Q: What does r2SCAN+rVV10 give for Li8Sb3 [Immm]?
A: The calculated bandgap is 0.00 eV.

Q: What does hybrid DFT (HSE06) give for Li2PdBr6 [P-31m]?
A: The calculated smallest direct gap is 2.14 eV.

Task: estimate the HSE06 with spin-orbit coupling result for NaAlTe2 [I4/mcm].
Answer: calculated bandgap 1.92 eV

Task: estimate the hybrid DFT (HSE06) result for LuGeTaO6 [P312].
Answer: calculated smallest direct gap 5.14 eV